Simulation summary

* free-standing (110)-oriented anatase TiO₂ film (I41/amd, 6 cation layers thick), without adsorbed species: r²SCAN+rVV10 (remark: not checked against measurements; these methods wrongly put other TiO2 phases below rutile) energy difference ΔE relative to the bulk tetragonal rutile (P42/mnm) phase 768.3 meV per cation, E_bulk(parent crystal) − E_bulk(rutile, P42/mnm) -4.3 meV per cation